DFT results

1. amorphous InGaZnO_x (In/Ga/Zn molar ratio 1/3/2), O atom (bonded to 1 In and 2 Ga; to 2 In and 2 Ga without the defect; 2.59 Å from the defect) at an O vacancy holding one H (charge -1; as H on metal; the missing O was bonded to 2 In, 1 Ga and 1 Zn; nearest metals In at 2.0 Å, In at 2.2 Å, Ga at 2.2 Å, Zn at 2.3 Å and Ga at 3.5 Å): r²SCAN (remark: not checked against measurements; a learned potential made the glass; metals trap two of the electrons, and in HSE06 such forms are almost never as stable as charge +1; without the cell's charged background, about 0.2 eV higher per unit of positive charge; with the core hole its sign may differ) initial-state O 1s core-level shift (CLS) from the mean O binding energy in the defect-free film 0.02 eV, change in the atom's initial-state O 1s binding energy on introducing the defect -0.12 eV
2. amorphous InGaZnO_x (In/Ga/Zn molar ratio 2/1/1), O atom (bonded to 2 Ga and 1 Zn; 2.66 Å from the defect) at interstitial H (charge -1; as H on metal; nearest metals Zn at 1.7 Å, Zn at 1.8 Å, In at 2.1 Å, In at 3.1 Å and In at 3.3 Å): HSE06 on r2SCAN geometries (remark: such values missed their lab check; a learned potential made the glass; usually not the lowest form at this charge) NQCC C_Q for ¹⁷O 5.45 MHz
3. am-HfO2 with a surface OH concentration of 6.7 per nm², O atom (bonded to C, and to Hf of the surface) of intact adsorbed CF3COOH, at a coverage of 0.84/nm²: HSE06 ΔSCF on r2SCAN+rVV10 geometries (remark: its lab check passed, but had no case like this; one small patch, and a learned potential made the glass; at best metastable, as a reacted form is lower; a bond of the surface opens) O 1s core-level binding energy (CLBE, from the surface's pre-adsorption vacuum level, aligned to one measured peak) 535.92 eV, O 1s BE shift from the substrate signal 1.57 eV
4. polar Pca2₁ HfO2 with cation-site fractions of 6.25% Ca and 6.25% Mo, all stresses relaxed to zero, one SQS model Hf28Ca2Mo2O64, homogeneous (not domain-wall) switching with polar and spacer layers swapped: GGA-PBEsol (remark: the same calculation in r2SCAN+rVV10 missed its lab check; another path to the same state is lower; real films switch at far lower fields) ideal coercive field from the steepest point of the switching energy profile, forward 10.3 MV/cm, backward intrinsic coercive field (maximum-slope estimate from the switching path) 11.3 MV/cm
5. WH2Cl + Cl⁻ channel of DEA to gaseous WH2Cl2: CCSD(T)//ωB97X-D3(BJ) (remark: not checked against measurements) reaction threshold energy from thermochemistry at 0 K 0.88 eV
6. polar orthorhombic (Pca21) HfO2 with Zr on 25% of the cation sites, with the dopants filling adjacent cation planes in turn, normal to the polar phase's c axis, stress-free, Hf24Zr8O64 cell: DFT-LDA lattice constant a 5.190 Å, b-axis lattice constant 4.987 Å, c lattice parameter 5.006 Å
7. Mn-doped tetragonal (P42/nmc) ZrO2 with Mn on 3.12% of cation sites and compensating vacancies on 1.56% of O sites, zero stress, one Zr31MnO63 special quasirandom structure (SQS): DFT-LDA (remark: not checked against measurements) pseudocubic lattice parameter, shortest axis 5.032 Å, median of the three pseudocubic lattice parameters 5.032 Å, longest pseudocubic lattice constant 5.101 Å
8. carbon-doped oxide (SiCOH) with one CH3 for every three Si (amorphous Si30C10O55H30 model), reaction Si-CH3 + H2 → Si-H + CH4 of one molecule with one Si-CH3 bond, one bond chosen as representative, 1.84 Å long, coordination 3 O + 1 C at the attacked Si and 3 H + 1 Si at the leaving C, angles to the bond at that C 111°, 111°, 111°: r2SCAN+rVV10 (remark: barely checked against measurements; the glass is a bond-switching model; other bonds change too; probably about 0.2 eV too low, to judge by coupled cluster on molecules) barrier height ΔE‡ relative to the infinitely separated molecule and glass 2.91 eV, barrier to reaction from the molecule's energetically most favourable state beside the bond 2.97 eV
9. gaseous CH2FCHF2, name: 1,1,2-trifluoroethane: ωB97X-D3(BJ) r_min(C–F bond) 1.364 Å, maximum bond length d_max(C–F) 1.381 Å, bond distance d(C–H) 1.093 Å, C–C separation 1.515 Å
10. NH3 adsorbed on zinc-blende ZnS(110), with one H2S for each top Zn, a third of them split into SH and H, not dissociated, surface concentration 0.82E14 cm-2: r2SCAN+rVV10 (remark: the surface is metastable, as it has a lower form; at best metastable, as a reacted form is lower in r2SCAN+rVV10) distortion energy of the surface on adsorption 0.14 eV, deformation energy of the adsorbate 0.00 eV, interaction energy of adsorbate and substrate frozen in their adsorbed geometries -0.62 eV, non-local dispersion part of the adsorption energy -0.10 eV, change in vibrational zero-point energy (ZPE) due to adsorption 0.08 eV, largest harmonic wavenumber of the adsorbed species 3588 cm-1
11. the reaction IrCp(CO)2(g) + 5/6 O3(g) → Ir(s) + 5/6 CpH(g) + 17/6 CO(g) + 5/6 O2(g): CCSD(T) with measured sublimation enthalpies Δ_rH(298 K) -1.50 eV
12. polar orthorhombic (Pca21) HfO2 with Ti on 18.8% of the cation sites, stress-free, one quasi-random Hf26Ti6O64 cell, single domain, axis 1 the long one and 3 along the polarization as counted from fluorite: r²SCAN (remark: not checked against measurements; functionals disagree widely) effective d33,f of a film clamped by its substrate, along c -8.99 pm/V
13. single In impurity in OSG (SiCOH) with a CH3/Si ratio of 1, cell average, taking the minimum-energy configuration from each cell: HSE06 on r2SCAN geometries (remark: not checked against measurements; the glass is a bond-switching model) (+1/0) CTL above the VBM 4.66 eV
14. pristine Ru(0001), 1,2,4-triazole adsorbed, 1.01 nm² supercell: transition-state theory on rev-vdW-DF2//r2SCAN+rVV10 (remark: this method missed its lab check on desorption) molecular desorption activation energy from the local Arrhenius slope at 250 °C 1.27 eV, log10(k_des/s⁻¹) for molecular desorption at 150 °C 3.0, log10(k_des/s⁻¹) for molecular desorption at 250 °C 6.0, log10(k_des/s⁻¹) for molecular desorption at 350 °C 7.9, log10(k_des/s⁻¹) for molecular desorption at 450 °C 9.3
15. product-side complex on the gas-phase ligand-exchange pathway from GaF3 + Al(CH3)3 to Ga(CH3)F2 + Al(CH3)2F, 2S+1 = 1: ωB97M-V//ωB97X-D3(BJ) (remark: not checked against measurements) H − H(separated reactants) at 298 K -322.7 kJ/mol
16. C (Fd-3m), Fe on C's site, neutral, 1e20 defects/cm³: PBEsol (partly with r2SCAN force constants) + T-matrix and Boltzmann transport (remark: the same calculation in r2SCAN missed its lab check; from a small supercell, whose images affect the defect strongly) phonon thermal conductivity at 200 K 1080 W/(m K), phonon thermal conductivity at 400 K 536 W/(m K), phonon thermal conductivity at 600 K 448 W/(m K)